DFT results

rev-vdW-DF2 gives PH2 adsorbed on Ru(0001) a minimum adsorbate–surface P–Ru distance of 2.31 angstrom, a minimum adsorbate–surface H–Ru distance of 1.75 angstrom and a length of the longest P-H bond within the adsorbed species of 1.68 angstrom.